Computed values

compound, symmetry, system, theory, remark, result
YIr2Si2, I4/mmm, -, PBEsol + Boltzmann transport, the same calculation in r2SCAN missed its lab check, "a-axis electron mean free path at 295 K, ρλ/ρ_ph 8.14 nm; electron mean free path in the c direction at 295 K, as the ρλ product over the electron-phonon resistivity 10.6 nm; current-weighted average electronic mean free path in the a direction at 295 K 9.89 nm; current-weighted electron MFP along c at 295 K 11.7 nm"
RhSi, Pnma, -, r2SCAN + spin-orbit coupling + Boltzmann transport, the same calculation in r2SCAN missed its lab check, "a-axis electron mean free path at 295 K, ρλ/ρ_ph 4.41 nm; b-axis electron mean free path at 295 K, ρλ/ρ_ph 6.33 nm; electron mean free path in the c direction at 295 K, as the ρλ product over the electron-phonon resistivity 4.57 nm; current-weighted average electronic mean free path in the a direction at 295 K 5.20 nm; current-weighted electron MFP along b at 295 K 8.68 nm; current-weighted electron MFP along c at 295 K 4.83 nm"
L12 ZrIr3, Pm-3m, -, r2SCAN + spin-orbit coupling + Boltzmann transport, the same calculation in r2SCAN missed its lab check, "phonon-limited electron mean free path at 295 K, calculated as ρλ divided by the phonon-limited resistivity 7.65 nm; current-weighted average mean free path of electrons at 295 K 9.67 nm"
Pd3In, Pm-3m, -, RPBE + Boltzmann transport, the same calculation in r2SCAN missed its lab check, "phonon-limited electron mean free path at 295 K, calculated as ρλ divided by the phonon-limited resistivity 8.55 nm; current-weighted average mean free path of electrons at 295 K 11.1 nm"
YNi4Si, Cmmm, with the a axis shorter than b, RPBE + Boltzmann transport, the same calculation in r2SCAN missed its lab check, "a-axis electron mean free path at 295 K, ρλ/ρ_ph 7.23 nm; b-axis electron mean free path at 295 K, ρλ/ρ_ph 7.51 nm; electron mean free path in the c direction at 295 K, as the ρλ product over the electron-phonon resistivity 6.55 nm; current-weighted average electronic mean free path in the a direction at 295 K 8.05 nm; current-weighted electron MFP along b at 295 K 8.51 nm; current-weighted electron MFP along c at 295 K 7.37 nm"
HfCo2Si2, I4/mmm, -, PBEsol + Boltzmann transport, the same calculation in r2SCAN missed its lab check, "a-axis electron mean free path at 295 K, ρλ/ρ_ph 8.75 nm; electron mean free path in the c direction at 295 K, as the ρλ product over the electron-phonon resistivity 10.7 nm; current-weighted average electronic mean free path in the a direction at 295 K 10.2 nm; current-weighted electron MFP along c at 295 K 11.2 nm"